Simulation summary

According to r2SCAN, PdSeO4 in C2/c has a high-frequency dielectric constant of 4.09, an ε_ion of 1.63, an index of refraction of 2.02, an optical anisotropy Δn of 0.269, a normal-incidence reflectance below the band gap of 0.115 and an electronic polarizability αe of 11.2 Å³ per formula unit.
At the HSE06 level, anorthite (CaAl2Si2O8) in P-1 shows a high-frequency dielectric constant of 2.47, an index of refraction of 1.57, an optical anisotropy Δn of 0.015, a normal-incidence reflectance below the band gap of 0.049 and an electronic polarizability αe of 13.1 Å³ per formula unit. When it is measured, the refractive index is 1.58 (anorthite, at 589 nm, single value) and the size of the birefringence is 0.013 (anorthite, at 589 nm, approximate value).